{"formula": "Ba₂S₂Se₂Ti", "sg": "No. 139", "xc": "r2SCAN + SOC", "remark": "The undoped crystal's own electrons and holes change the coefficient by 10 μV/K or more up to 10²⁰ per cm³ at 300 K, up to 10²⁰ at 600 K and up to 10²¹ at 900 K, and the second set's often at heavier doping and lower temperature too. Those values, of which some even have their sign reversed, hang on the gap, and on giving electrons and holes the same relaxation time. r2SCAN can close a real gap. HSE06 gives these bands a gap of 0.36 eV", "ratio of electrical conductivity to relaxation time at 300 K without doping [×10¹⁸ per Ω m s]": 2.5, "ratio of electrical conductivity to relaxation time at 600 K without doping [×10¹⁸ per Ω m s]": 5.5, "ratio of electrical conductivity to relaxation time at 900 K without doping [×10¹⁸ per Ω m s]": 9.3}
{"formula": "As₂Ba₂OSr₂", "sg": "No. 139", "xc": "HSE06 + SOC", "ratio of electrical conductivity to relaxation time at 600 K without doping [×10¹⁸ per Ω m s]": 9.7e-05, "ratio of electrical conductivity to relaxation time at 900 K without doping [×10¹⁸ per Ω m s]": 0.0056}
{"formula": "rhombohedral bismuth telluride", "sg": "No. 166", "xc": "HSE06 + SOC", "ratio of electrical conductivity to relaxation time at 300 K without doping [×10¹⁸ per Ω m s]": 0.43, "ratio of electrical conductivity to relaxation time at 600 K without doping [×10¹⁸ per Ω m s]": 2.8, "ratio of electrical conductivity to relaxation time at 900 K without doping [×10¹⁸ per Ω m s]": 6.4}
{"formula": "HgS", "sg": "P63/m", "xc": "r2SCAN + SOC", "remark": "The undoped crystal's own electrons and holes change the coefficient by 10 μV/K or more up to 10¹⁸ per cm³ at 300 K, up to 10¹⁹ at 600 K and up to 10²⁰ at 900 K, and the second set's often at heavier doping and lower temperature too. Those values, of which some even have their sign reversed, hang on the gap, and on giving electrons and holes the same relaxation time. r2SCAN usually makes a gap too narrow. HSE06 gives these bands a gap of 0.67 eV", "intrinsic σ/τ along the a axis at 300 K [×10¹⁸ per Ω m s]": 0.065, "intrinsic σ/τ along the a axis at 600 K [×10¹⁸ per Ω m s]": 0.44, "intrinsic σ/τ along the a axis at 900 K [×10¹⁸ per Ω m s]": 1.1, "undoped electrical conductivity over relaxation time along the c axis at 300 K [×10¹⁸ per Ω m s]": 0.50, "undoped electrical conductivity over relaxation time along the c axis at 600 K [×10¹⁸ per Ω m s]": 2.4, "undoped electrical conductivity over relaxation time along the c axis at 900 K [×10¹⁸ per Ω m s]": 4.7}
{"formula": "Cs₂Te₅", "sg": "No. 63", "xc": "HSE06 + SOC", "intrinsic σ/τ along the a axis at 600 K [×10¹⁸ per Ω m s]": 0.0014, "intrinsic σ/τ along the a axis at 900 K [×10¹⁸ per Ω m s]": 0.029, "undoped electrical conductivity over relaxation time along the b axis at 600 K [×10¹⁸ per Ω m s]": 0.0034, "undoped electrical conductivity over relaxation time along the b axis at 900 K [×10¹⁸ per Ω m s]": 0.10, "undoped electrical conductivity over relaxation time along the c axis at 600 K [×10¹⁸ per Ω m s]": 0.0010, "undoped electrical conductivity over relaxation time along the c axis at 900 K [×10¹⁸ per Ω m s]": 0.025}
{"formula": "AgGaSSe", "sg": "No. 9", "xc": "r2SCAN + SOC", "ratio of electrical conductivity to relaxation time at 600 K without doping [×10¹⁸ per Ω m s]": 4.2e-05, "ratio of electrical conductivity to relaxation time at 900 K without doping [×10¹⁸ per Ω m s]": 0.0043}
{"formula": "ordered Bi₂Te₂.₅Se₀.₅", "sg": "No. 12", "xc": "HSE06 + SOC", "undoped electrical conductivity normalised by relaxation time τ (third principal axis, 300 K) [×10¹⁸ per Ω m s]": 2.7, "undoped electrical conductivity normalised by relaxation time τ (third principal axis, 600 K) [×10¹⁸ per Ω m s]": 3.4, "undoped electrical conductivity normalised by relaxation time τ (third principal axis, 900 K) [×10¹⁸ per Ω m s]": 4.4}
{"formula": "BaCaGe", "sg": "Pnma", "xc": "HSE06 + SOC", "intrinsic σ/τ along the a axis at 600 K [×10¹⁸ per Ω m s]": 0.0066, "intrinsic σ/τ along the a axis at 900 K [×10¹⁸ per Ω m s]": 0.098, "undoped electrical conductivity over relaxation time along the b axis at 600 K [×10¹⁸ per Ω m s]": 0.016, "undoped electrical conductivity over relaxation time along the b axis at 900 K [×10¹⁸ per Ω m s]": 0.25, "undoped electrical conductivity over relaxation time along the c axis at 600 K [×10¹⁸ per Ω m s]": 0.0064, "undoped electrical conductivity over relaxation time along the c axis at 900 K [×10¹⁸ per Ω m s]": 0.099}